Q: What does r2SCAN with semicore states give for a Ga atom (bonded to 4 O at 1.80 to 1.86 Å) in amorphous indium gallium zinc oxide with an atomic ratio of In:Ga:Zn = 2:1:1 (defect-free, quenched sample 1) (remark: such values missed their lab check; a learned potential made the glass; the sign means little, as η is near 1)?
A: The ⁷¹Ga quadrupole coupling C_Q (eQV_zz/h) is 16.2 MHz.